First-principles data

With r2SCAN ΔSCF on r2SCAN+rVV10 geometries, we obtain for a C atom (in C9H24N3Zr; bonded to 3 H and N; one of 3 alike) of the adsorbed product of the step O-H* + Zr(NEtMe)4 → O-Zr(NEtMe)3* + HNEtMe on hydroxylated (001) surface of monoclinic ZrO₂ with 7.5 bridging OH groups per nm² (θ = 0.93 nm⁻²) (remark: not checked against measurements; the product may have lower forms) a carbon 1s core-level binding-energy shift relative to gas-phase TEMAZ C bonded to 3 H and N, averaged over 4 atoms of -0.62 eV, an initial-state part of the C 1s shift (relative to C bonded to 3 H and N in gaseous Zr(NEtMe)4, a mean over 4 such atoms) of 0.49 eV and a final-state (screening) part of the C 1s shift (relative to C bonded to 3 H and N in gaseous Zr(NEtMe)4, a mean over 4 such atoms) of -1.11 eV.
With RPBE ΔSCF on r2SCAN+rVV10 geometries, we obtain for a C atom (in CH3; bonded to 3 H, and to Ti of the surface) of the adsorbed product of the step AlMe3 → AlMe2* + Me* on clean TiN(100) (θ = 0.86 nm⁻²) (remark: not checked against measurements; the program warned about the relaxation's electronic state; the product may have lower forms) a ΔBE(C 1s) vs. C bonded to 3 H and Al in AlMe3(g) (adsorbate-free surface work function added) of -3.75 eV.
Calculations on a C atom (in C4H11O3Si; bonded to 2 H, O and C; one of 2 alike) of the adsorbed product of the step O-Si(OEt)3* + H2O → O-Si(OH)(OEt)2* + EtOH (earlier: Si(OEt)4 binds at O-H and loses OEt as EtOH) on HfO₂(1̄11) (monoclinic, hydroxylated, 2.3 terminal OH nm⁻² + 2.3 bridging OH nm⁻²) (θ = 0.76 nm⁻²) with HSE06 ΔSCF on r2SCAN+rVV10 geometries (remark: not checked against measurements; the product may have lower forms) yield a shift in C 1s binding energy relative to C bonded to 2 H, O and C in gas-phase Si(OEt)4 (TEOS) of -0.76 eV.
Calculations on a C atom (bonded to H and 2 C; one of 3 alike) of intact adsorbed pyridine on fluorinated wurtzite ZnO(101̄0) slab, 11.9 F per nm² (θ = 0.75 nm⁻²) with r2SCAN ΔSCF on r2SCAN+rVV10 geometries (remark: not checked against measurements; the surface is metastable, as it has a lower form; a bond of the surface opens) yield a C 1s core-electron binding-energy shift relative to C bonded to H and 2 C in pyridine vapor, mean over 3 such atoms of 0.95 eV, an initial-state part of the C 1s shift (relative to C bonded to H and 2 C in gaseous pyridine, a mean over 3 such atoms) of 1.88 eV and a final-state (screening) part of the C 1s shift (relative to C bonded to H and 2 C in gaseous pyridine, a mean over 3 such atoms) of -0.93 eV.
Calculations on a C atom (bonded to 3 H and N; C-N 1.48 Å; one of 7 alike) of intact adsorbed Hf(NMe2)4 on amorphous Si3N4 with 4.3 NH2 and 4.3 NH per nm² (coverage 0.86 per nm²) with r2SCAN ΔSCF on r2SCAN+rVV10 geometries (remark: not checked against measurements; one small patch, and a learned potential made the glass; the surface is metastable, as it has a lower form; a bond of the surface opens) yield a C 1s binding-energy shift relative to gas-phase Hf(NMe2)4 (C bonded to 3 H and N), averaged over 8 atoms of this kind of -1.05 eV, a ΔE_IS(C 1s) relative to C bonded to 3 H and N in gaseous Hf(NMe2)4, averaged over 8 such atoms of 0.14 eV and a ΔBE_final(C 1s) vs. gas-phase TDMAHf, C with 3 H and N neighbours, mean over 8 such atoms of -1.19 eV.
With HSE06 ΔSCF on r2SCAN+rVV10 geometries, we obtain for a C atom (in C10H28GeO2SbSi2; bonded to 3 H and Si; one of 6 alike) of the adsorbed product of the step O-Ge(OEt)3* + Sb(SiMe3)3 → O-Ge(OEt)2(Sb(SiMe3)2)* + SiMe3(OEt) (earlier: Ge(OEt)4 binds at O-H and loses OEt as EtOH) on SiO₂(101) (α-cristobalite, single SiOH: 4.9 nm⁻²) (θ = 0.61 nm⁻²) (remark: not checked against measurements; the product may have lower forms; less sure, as electrons probably drifted into a level that the hole pulls down) a core-level C 1s binding-energy shift (relative to C bonded to 3 H and Si in gaseous Sb(SiMe3)3) of 0.15 eV.
Calculations on a C atom (in C5H5Mg; bonded to H, 2 C and Mg; one of 5 alike) of the adsorbed product of the step Si-H* + MgCp2 → Si-Mg(C5H5)* + CpH on (100)-oriented Si₀.₅Ge₀.₅ in the 2×1 dimer reconstruction with one chemisorbed H at every dimer atom (θ = 0.82 nm⁻²) with r2SCAN ΔSCF on r2SCAN+rVV10 geometries (remark: not checked against measurements; one random arrangement of the alloy; the product may have lower forms) yield a C 1s XPS chemical shift vs. C bonded to H, 2 C and Mg in gaseous Cp2Mg of -0.52 eV, a ΔE_IS(C 1s) vs. C bonded to H, 2 C and Mg in gaseous MgCp2 of 0.67 eV and a ΔE_FS(C 1s) relative to C bonded to H, 2 C and Mg in gaseous Mg(C5H5)2 of -1.19 eV.
Calculations on a C atom (bonded to H and 2 C, and to 2 W of the surface; C-C 1.44 to 1.46 Å, C-surface W 2.54 to 2.62 Å) of intact adsorbed benzotriazole on bare W(110) surface (θ = 0.88 nm⁻²) with r2SCAN ΔSCF on r2SCAN+rVV10 geometries (remark: not checked against measurements) yield a core-level C 1s binding-energy shift (relative to C bonded to H and 2 C in gaseous benzotriazole, 1.38 and 1.41 Å from its heavy neighbours, after adding the adsorbate-free surface's work function) of -1.12 eV, an initial-state part of the C 1s shift (relative to C bonded to H and 2 C in gaseous benzotriazole, 1.38 and 1.41 Å from its heavy neighbours, after adding the adsorbate-free surface's work function) of 1.68 eV and a final-state (screening) part of the C 1s shift (relative to C bonded to H and 2 C in gaseous benzotriazole, 1.38 and 1.41 Å from its heavy neighbours, after adding the adsorbate-free surface's work function) of -2.80 eV.
Calculations on a C atom (in C4H10Ga; bonded to 2 H, C and Ga; C-C 1.54 Å, C-Ga 1.97 Å) of the adsorbed product of the step O-H* + GaEt3 → O-GaEt2* + C2H6 on hydroxyl-terminated beta-Ga₂O₃ (010) surface carrying 5.8 OH/nm² at terminal sites and 5.8 OH/nm² at bridging sites (θ = 0.73 nm⁻²) with HSE06 ΔSCF on r2SCAN+rVV10 geometries (remark: not checked against measurements; the product may have lower forms) yield a core-level C 1s binding-energy shift relative to C bonded to 2 H, C and Ga in gaseous GaEt3 of -0.98 eV.
Calculations on a C atom (in C9H17N2Zr; bonded to H, 2 C and Zr; one of 5 alike) of reacted ZrCp(NMe2)3 (split into C9H17N2Zr (on Mo and O) and C2H6N (on Mo)) on Mo(110), with half a layer of O in threefold hollows (2×1) (coverage 0.89 per nm²) with PBEsol ΔSCF on r2SCAN+rVV10 geometries (remark: not checked against measurements; other products may be lower) yield a core-level C 1s binding-energy shift (relative to C bonded to H, 2 C and Zr in gaseous ZrCp(NMe2)3, after adding the adsorbate-free surface's work function) of 0.16 eV.
With r2SCAN ΔSCF on r2SCAN+rVV10 geometries, we obtain for a C atom (bonded to 3 H and C; one of 2 alike) of intact adsorbed ZnEt2 on bare Cu(111) surface (θ = 0.67 nm⁻²) (remark: not checked against measurements; at best metastable, as a reacted form is lower) a C 1s core-level shift vs. C bonded to 3 H and C in gaseous DEZ (adsorbate-free surface work function added) of -1.44 eV, an initial-state part of the C 1s shift (relative to C bonded to 3 H and C in gaseous ZnEt2, after adding the adsorbate-free surface's work function) of 0.70 eV and a final-state (screening) part of the C 1s shift (relative to C bonded to 3 H and C in gaseous ZnEt2, after adding the adsorbate-free surface's work function) of -2.14 eV.
With HSE06 ΔSCF on r2SCAN+rVV10 geometries, we obtain for a C atom (in C4H10AlO; bonded to 3 H and C, and to Cu of the surface) of reacted AlMe2(OiPr) (split into C4H10AlO (on Cu and O) and CH3 (on O)) on clean Cu₂O(111) (θ = 0.81 nm⁻²) (remark: not checked against measurements; another termination may be more stable; the surface is metastable, as it has a lower form; includes a rearrangement of the slab; other products may be lower) a chemical shift of the C 1s binding energy against C with 3 H and one C as neighbours in the free AlMe2(OiPr) molecule of 0.22 eV.